Simulation summary

crystal	case	functional	remark	shortest bond length S-F [Å]	longest bond length S-F [Å]	bond length S-Ge (to the surface) [Å]	height above the adsorbate-free surface's top heavy atom [Å]
Si0.5Ge0.5(100)-2×1 with 1 ML of H (one on every dimer atom)	S atom (in F3S; bonded to 3 F, and to Ge of the surface) of reacted SF4 (split into F3S (on Ge) and F (on Si)), coverage 0.82 per nm²	r²SCAN+rVV10	one random arrangement of the alloy; other products may be lower	1.59	1.75	2.33	2.3